rubidium azide (#166); rMS-RPBEl; cell volume per atom 27 Å³ per atom
LiFeHfTiO6 (#146); HSE06; cell volume per atom 11 Å³ per atom
Mn3FePd4 (#10); PBEsol; cell volume per atom 14 Å³ per atom
TiWMoCo (#44), uniaxial strain ε = +0.5% along [010]; PBEsol; cell volume per atom 14 Å³ per atom
potassium hydrogen sulfide (#25); rev-vdW-DF2; cell volume per atom 21 Å³ per atom
SnBr2I2 (#15), at a pressure of 2 GPa; r2SCAN+D3(BJ); cell volume per atom 35 Å³ per atom
Mn4Se2STe (I-42m); r2SCAN (remark: not the ground state); cell volume per atom 26 Å³ per atom
Ag2MgC2O6 (#148); rSCAN; cell volume per atom 11 Å³ per atom